DFT results

According to optB88-vdW, tetragonal Pd₅SbGe (P4/mmm) has a computed band gap of 0.0 eV.

At the TM level, Mg5SSe4 (I4/mmm) shows a computed band gap of 2.2 eV.